{"compound": "Ti4P3", "space_group": "#220", "system": "r2SCAN structure", "method": "HSE06 + Boltzmann transport with a constant relaxation time", "remark": "the same calculation in r2SCAN missed its lab check on Hall coefficients for a constant mean free path", "ordinary Hall coefficient R_0 in the weak-field limit at 295 K (negative for electron-like carriers) [×10⁻¹⁰ m³/C]": -1.75}
{"compound": "Ru(0001) with a quarter monolayer of atomic oxygen adsorbed at hcp hollows in a (2×2) arrangement", "system": "O atom (bonded to C and Hf; one of 2 alike) of intact adsorbed Hf(OMe)4, coverage 0.99 per nm²", "method": "r2SCAN on r2SCAN+rVV10 geometries", "ground-state q_Bader(O) [e]": -1.19, "final-state partial charge on O from Bader analysis, including the charge of the core hole [e]": -0.69, "ΔN_Bader of the adsorbate (core-hole state minus ground state, overestimates charge transfer)": 0.47, "difference between the highest and lowest initial-state O 1s shifts of like atoms [eV]": 0.13}
{"compound": "Rh(CH2CHCH2)3 adsorbed on the Rh(211) surface", "method": "detailed balance with unit sticking on RPBE//rev-vdW-DF2", "remark": "the same calculation in rev-vdW-DF2 missed its lab check on binding energies; some starts fell apart, so it may be short-lived", "log10 of the desorption rate constant in s⁻¹ at 200 °C": -0.7, "log10 of the desorption rate constant in s⁻¹ at 300 °C": 2.6, "log10 of the desorption rate constant in s⁻¹ at 400 °C": 4.8}
{"compound": "an isolated pair of neutral Ca and Xe atoms", "system": "lowest electronic state found, relative to the separate atoms", "method": "scalar-relativistic ωB97M-V", "remark": "not checked against measurements", "energy relative to the separated atoms at R = 1.2 Å [eV]": 97.36, "energy relative to the separated atoms at R = 1.3 Å [eV]": 70.11, "energy relative to the separated atoms at R = 1.4 Å [eV]": 51.43, "energy relative to the separated atoms at R = 1.5 Å [eV]": 37.53, "energy relative to the separated atoms at R = 1.6 Å [eV]": 27.36, "energy relative to the separated atoms at R = 1.8 Å [eV]": 14.72}
{"compound": "interstitial O in amorphous InGaZnO4 (cooled at 270 K/ps)", "system": "at a site where it rests at charge 0 as a peroxide ion, with O bonded to Ga at 1.90 Å, Ga at 2.04 Å, and O bonded to In at 2.31 Å, Zn at 2.31 Å, In at 2.63 Å", "method": "DD-PBE0", "remark": "a learned potential made the glass; not checked against measurements, and a related check on crystals missed; one site in one model", "E_c − ε(0/-2) [eV]": 1.35, "ε(0/-2) − E_v [eV]": 2.07}
{"compound": "methylated amorphous SiO2 with 2.8 Si-CH3/nm² and 1.4 OH/nm² (model of SiOCH)", "system": "reaction O-H* + Ru(chd)(CO)3 → O-Ru(CO)3(chd·H)* (Ru(chd)(CO)3 = tricarbonyl(1,3-cyclohexadiene)ruthenium), 1.45 nm² cell, gas at 10 Pa", "method": "transition-state theory on HSE06-D3(BJ)//r2SCAN+rVV10", "remark": "r2SCAN+rVV10 missed its lab check on sticking probabilities; one patch of a glass that a learned potential made; the product can fall back, so it assumes a further step that takes 1 s; the slab may have a lower form", "log10 of the site-normalized net reaction rate in s⁻¹ at 150 °C, with competing channels neglected": -12.3, "log10 of the site-normalized net reaction rate in s⁻¹ at 250 °C, with competing channels neglected": -12.9, "log10 of the site-normalized net reaction rate in s⁻¹ at 350 °C, with competing channels neglected": -13.4, "log10 of the site-normalized net reaction rate in s⁻¹ at 450 °C, with competing channels neglected": -13.7}
{"compound": "bare TiN(100)", "system": "reaction PhSH → SH* + C6H5* (PhSH = benzenethiol), 1.16 nm² cell, gas at 10 Pa", "method": "transition-state theory on r2SCAN+rVV10", "remark": "this method missed its lab check on sticking probabilities; the product can fall back, so it assumes a further step that takes 1 s; with estimated vibrations", "log10 of the site-normalized net reaction rate in s⁻¹ at 150 °C, with competing channels neglected": 3.8, "log10 of the site-normalized net reaction rate in s⁻¹ at 250 °C, with competing channels neglected": 1.0, "log10 of the site-normalized net reaction rate in s⁻¹ at 350 °C, with competing channels neglected": -1.4, "log10 of the site-normalized net reaction rate in s⁻¹ at 450 °C, with competing channels neglected": -3.1}
{"compound": "gaseous ZrHF⁻", "system": "anion of: fluorohydridozirconium", "method": "ωB97M-V//ωB97X-D3(BJ)", "ground-state multiplicity": 2}